Computed values

Formula & Space group & Functional & Work function [eV] \\
\hline
Pd$_{3}$YS$_{4}$(211) surface & Pm-3n, #223 & r²SCAN & 5.01 \\
WLuN$_{2}$(011) surface & Pnma, #62 & r2SCAN+rVV10 & 2.72 \\